DFT results

formula, space group, case, method, remark, result
2H-WSe2, P63/mmc, interstitial Ru, r2SCAN+rVV10, -, Bader charge of the Ru atom (defect charge +2) 0.52 e; Bader charge of the Ru atom (defect charge +1) 0.34 e; Bader charge of the Ru atom (defect charge -1) 0.06 e; Bader charge of the Ru atom (defect charge -2) -0.03 e
"AlCl₃ on hydroxyl-covered monoclinic HfO₂ (1̄11) with μ1-OH, bridging OH and H₂O densities of 2.3, 2.3 and 2.3 nm⁻², respectively", -, "coverage 0.76 per nm², intact", RPBE-D3//r2SCAN+rVV10, not checked against measurements; a bond of the surface opens, adsorption energy (against half a free Al2Cl6 molecule) -1.69 eV
EtOH adsorbed on amorphous SiO2 with 4.1 F per nm², -, "coverage 0.69 per nm², intact", r2SCAN+rVV10, "not checked against measurements; one small patch, and a learned potential made the glass; the surface is metastable, as it has a lower form", adsorption energy (negative if bound) -0.53 eV
gas-phase atomization of SrO to Sr + O, -, -, B2GP-PLYP-D3(BJ)//ωB97X-D3(BJ), not checked against measurements, bond dissociation energy at 0 K 4.23 eV
a free-standing (-111) film of 6 cation layers cut from monoclinic (P21/c) ZrO2, -, "bare, doped with 2 Al for Zr and 1 O vacancy per 44 Å² cell, dopants in the middle layers", r2SCAN+rVV10, not checked against measurements; the doped film is only metastable; the k-mesh can miss a band edge, ionisation energy (face with the higher vacuum level) 6.87 eV; ionisation energy (face with the lower vacuum level) 6.83 eV; electron affinity (face with the higher vacuum level) 2.85 eV; electron affinity (face with the lower vacuum level) 2.80 eV; calculated band gap (counting any surface states) 4.0 eV
"Si(110), with one H on each top Si atom", -, "etch step (*Si)(*SiH)2SiH + H2O(g) + H2O(g) → (*Si)(*SiH)SiH(OH) + *SiH2 + H2O(g) (H2O breaking the Si-Si chain bond, with a second H2O as the proton's relay), 1.25 nm² cell", HSE06-D3(BJ)//r2SCAN+rVV10 with a ωB97M-V cluster correction, not checked against measurements, "co-adsorption energy of both molecules before reaction (negative if bound) -0.49 eV; reaction energy (from the separated reactants to the separated products) 0.14 eV; reaction energy (from the separated reactants to the adsorbed products, before desorption) -0.18 eV; desorption energy of the gaseous product 0.33 eV"
"gallium zinc oxide (amorphous, 2 Ga per 1 Zn)", -, "O atom (bonded to 2 Ga and 1 Zn; 3.62 Å from the defect) at interstitial H (charge +1; as a hydroxyl; nearest metals Zn at 2.3 Å, Ga at 2.4 Å, Zn at 2.6 Å, Zn at 2.8 Å and Ga at 3.1 Å)", HSE06 on r2SCAN geometries, such values missed their lab check; a learned potential made the glass, quadrupole coupling C_Q of ¹⁷O 5.71 MHz
"cerium-doped tetragonal-phase Hf₀.₅Zr₀.₅O₂ (P42/nmc), doping level 12.5% of cation sites", -, "clamped to the polar phase's (111) plane at 0% biaxial strain, in its own lowest orientation, one quasi-random Hf14Zr14Ce4O64 cell", HSE06 on r2SCAN+rVV10 geometries, "not checked against measurements; the tetragonal cell is distorted, and is tetragonal only on average", calculated band gap (counting any defect levels) 4.0 eV